Calculated properties

compound & case & method & bond distance of the new O–H bond in the final state [Å] \\
\hline
hydroxylated (101) surface of α-cristobalite SiO$_{2}$ with 4.9 single silanol groups nm⁻² & etch step (*O)SiF3 + HF(g) → *OH + SiF4(g) (HF breaking the last Si-O back bond; once the site has reacted with 2 HF), 1.63 nm² cell & r²SCAN+rVV10 & 0.98 \\